First-principles data

HSE06+D3(BJ) gives Mo on Si's site near the interface of amorphous SiO2 on monolayer MoS2 (6.9 Å into the amorphous SiO2 from interface 2, at a site bonded to 4 O) (remark: one site in one model; this method missed its lab check) a Franck–Condon level for the +1 → 0 charge change, measured up from the VBM of monolayer MoS$_{2}$ of 1.71 eV, a reorganization energy in the final charge state, q = +1 → 0 of 1.18 eV, a Franck–Condon level for the 0 → +1 charge change, measured up from the VBM of monolayer MoS$_{2}$ of -0.11 eV, a reorganization energy in the final charge state, q = 0 → +1 of 0.64 eV and a ΔQ between the relaxed geometries of charge states +1 and 0 of 3.0 amu^½ Å. r²SCAN on r²SCAN+rVV10 geometries predicts that 2H-stacked WS$_{2}$ (P63/mmc) in which germanium substitutes for 2.08% of the sulfur atoms (impurity density 7.7×10²⁰ cm⁻³) (bulk, supercell with neutral dopants, fixed undoped r2SCAN+rVV10 lattice, Wyckoff site symmetry 3m, spin-orbit coupling omitted) (remark: not checked against measurements; another form is close in energy, and other methods may prefer it; its carriers are neither clearly free nor bound) has a normalized valence-band group velocity (to the undoped band), corrected for dopant-superlattice folding, at the one-hole-per-dopant level of 0.85, a Bloch character retained by the unfolded valence band at the energy to which one hole per dopant would empty it of 73 %, a Ge-projected weight of the valence band at the energy reached by one hole per dopant of 8.1 % and a pre-doping valence-band weight on the substituted host atom at the energy reached by one hole per dopant of 0.7 %. rev-vdW-DF2 predicts that an ordered monolayer of the amine C18H39N (R-NH2 → RNH2*, R = octadecyl) on unmodified MgO (100) surface (coverage 3.79 molecules nm⁻², 1 per surface cell) (remark: not checked against measurements) has a grafting energy per molecule from the vapour onto the ungrafted surface (favourable when negative) of -2.08 eV and an area-normalized reaction energy with respect to the uncoated substrate and the vapor (negative values favorable) of -7.9 eV/nm². PBEsol + non-self-consistent spin-orbit coupling on rescaled r²SCAN geometries predicts that a free-standing 0.62 nm thick (110) film of cubic osmium monosilicide [Pm-3m, no. 221] (at 300 K, for charge transport in the [001] direction in a slab of 3 atomic planes) (remark: not checked against measurements) has a ballistic conductance per unit width G/W of 8.44 G₀/nm, a conductance per unit cross-section in the ballistic limit of 1.05 ×10¹⁵ S/m², a (G$_{bal}$/A)/(G$_{bal}$/A)_bulk of 2.96 and a bulk-normalized conductivity (CRTA, same τ as bulk) of 1.48.